Simulation summary

When Mg on Si's site next to Ti on Si's site in 4H-SiC [P63mc] (4H polytype, charge -2, C1 symmetry) is calculated with r²SCAN, the interatomic distance d_Mg–C from the defect Mg, averaged over 4 adjacent C atoms is 2.081 Å and the total spin magnetic moment is 0 μ_B.